First-principles data

At the hybrid DFT (HSE06) level, the Ag(Hf) defect in ordered Hf0.5Zr0.5O2 (Pc) (polar orthorhombic phase, Hf and Zr in alternate (001) planes, charge -2, spin 1/2, about C1 symmetry, nucleus: O with 1 Hf at 2.12 Å, 2 Zr at 2.14 to 2.21 Å and 1 Ag at 2.28 Å, 2.28 Å from the atom with the most spin) shows an isotropic ¹⁷O hyperfine coupling a of -38.8 MHz, an axial ¹⁷O hyperfine coupling b (A∥ = a + 2b) of -15.9 MHz, a quadrupole coupling eQVzz/h of ¹⁷O of -0.85 MHz, a field-gradient asymmetry η of 0.85, a net spin on the atom (in its Voronoi cell) of 0.092 electrons and a net s spin on the atom (in its PAW sphere) of 0.005 electrons.
According to DD-PBE0 on HSE06 geometries, the Nb(Hf)–H(i) pair in m-hafnium(IV) oxide (charge -1, spin 1/2, about C1 symmetry, nucleus: O with 3 Hf at 2.08 to 2.22 Å, 1 H at 2.14 Å and 1 Nb at 2.18 Å, 2.18 Å from the atom with the most spin) has an isotropic ¹⁷O hyperfine coupling a of 3.71 MHz, an axial ¹⁷O hyperfine coupling b (A∥ = a + 2b) of -3.00 MHz, a quadrupole coupling eQVzz/h of ¹⁷O of -1.42 MHz and a net spin on the atom (in its Voronoi cell) of 0.026 electrons.
At the r2SCAN on HSE06 geometries level, the Cl(O)–F(i) pair in m-zirconium(IV) oxide (charge +1, spin 1/2, on the O site with 3 Zr at a mean 2.09 Å, about C1 symmetry, nucleus: O with 3 Zr at 2.18 to 2.37 Å and 1 Cl at 2.21 Å, with the most spin) (remark: this charge is never the stable one; in a test radical the isotropic part was over 25% off the all-electron value) shows an isotropic ¹⁷O hyperfine coupling a of -89.6 MHz and an axial ¹⁷O hyperfine coupling b (A∥ = a + 2b) of -101 MHz.
At the hybrid DFT (HSE06) level, the C(O)–Zn(Al) pair in corundum (aluminum(III) oxide) (charge +2, spin 1/2, about C1 symmetry, nucleus: O with 4 Al at 1.84 to 1.97 Å, 2.62 Å from the atom with the most spin) shows an isotropic ¹⁷O hyperfine coupling a of -10.9 MHz, an axial ¹⁷O hyperfine coupling b (A∥ = a + 2b) of -4.79 MHz, a quadrupole coupling eQVzz/h of ¹⁷O of 2.22 MHz, a field-gradient asymmetry η of 0.71, a net spin on the atom (in its Voronoi cell) of 0.027 electrons and a net s spin on the atom (in its PAW sphere) of 0.001 electrons.
At the PBEsol on HSE06 geometries level, Bi on Zn's site in wurtzite ZnO (P63mc) (charge +2, spin 1/2, about C3v symmetry, nucleus: O with 4 Zn at 1.92 to 1.98 Å, 3.15 Å from the atom with the most spin, mean of 6 alike) (remark: another electronic state than HSE06's; not a gapped ground state in this method) shows an isotropic ¹⁷O hyperfine coupling a of -2.84 MHz, an axial ¹⁷O hyperfine coupling b (A∥ = a + 2b) of -0.53 MHz, a quadrupole coupling eQVzz/h of ¹⁷O of -0.37 MHz and a net spin on the atom (in its Voronoi cell) of 0.008 electrons.
At the r2SCAN on HSE06 geometries level, the H(i)–H(i) pair in hexagonal germanium(IV) oxide (charge +1, spin 1/2, about C1 symmetry, nucleus: O with 1 H at 0.98 Å and 2 Ge at 1.80 to 2.19 Å, 2.19 Å from the atom with the most spin) (remark: this charge is never the stable one; in a test radical the isotropic part was over 25% off the all-electron value) shows an isotropic ¹⁷O hyperfine coupling a of -223 MHz and an axial ¹⁷O hyperfine coupling b (A∥ = a + 2b) of -16.9 MHz.
According to PBEsol on HSE06 geometries, the C(O)–Ti(Ga) pair in beta-gallium sesquioxide (C2/m) (charge 0, spin 1/2, on the Ga site with 6 O at a mean 2.00 Å and the O site with 3 Ga at a mean 1.87 Å, about Cs symmetry, nucleus: O with 3 Ga at 1.84 to 1.96 Å, 3.02 Å from the atom with the most spin) (remark: this charge is never the stable one) has an isotropic ¹⁷O hyperfine coupling a of -6.52 MHz, an axial ¹⁷O hyperfine coupling b (A∥ = a + 2b) of -4.59 MHz, a quadrupole coupling eQVzz/h of ¹⁷O of 6.32 MHz and a net spin on the atom (in its Voronoi cell) of 0.032 electrons.
At the DD-PBE0 on HSE06 geometries level, the F(O)–Zr(Y) pair in cubic yttrium sesquioxide (charge +1, spin 1/2, on the Y site with 6 O at a mean 2.28 Å, about C1 symmetry, nucleus: O with 1 Zr at 2.25 Å and 3 Y at 2.29 to 2.34 Å, 2.25 Å from the atom with the most spin) shows an isotropic ¹⁷O hyperfine coupling a of -8.76 MHz, an axial ¹⁷O hyperfine coupling b (A∥ = a + 2b) of -1.85 MHz and a net spin on the atom (in its Voronoi cell) of 0.016 electrons.